Sc-doped tetragonal (P42/nmc) HfO₂ with Sc on 6.25% of cation sites and compensating vacancies on 1.56% of O sites, fully relaxed, single Hf₃₀Sc₂O₆₃ SQS by r²SCAN+rVV10 -> average Z*_Born(Sc) 3.94 e, average Z*_Born(Hf) 5.26 e, average Z*_Born(O) -2.63 e
tetragonal (P42/nmc) ZrO2 with Sc on 6.25% of the cation sites and Ta on 6.25% of the cation sites, stress-free, one quasi-random Zr28Sc2Ta2O64 cell by r²SCAN+rVV10 -> average Z*_Born(Sc) 4.07 e, average Z*_Born(Zr) 5.45 e, average Z*_Born(Ta) 6.29 e, average Z*_Born(O) -2.71 e